{"formula": "cubic barium stannate", "xc": "DFT (r2SCAN)", "average linear TEC at T = 1000 K [10⁻⁶/K]": 10.7, "average linear TEC at T = 1300 K [10⁻⁶/K]": 10.8}
{"formula": "BeGeSb2", "sg": "I-42d", "xc": "r2SCAN+rVV10", "average linear TEC at T = 100 K [10⁻⁶/K]": 2.6, "average linear TEC at T = 200 K [10⁻⁶/K]": 5.2, "average linear TEC at room temperature [10⁻⁶/K]": 6.5, "average linear TEC at T = 400 K [10⁻⁶/K]": 7.1, "average linear TEC at T = 500 K [10⁻⁶/K]": 7.4, "average linear TEC at T = 700 K [10⁻⁶/K]": 7.7}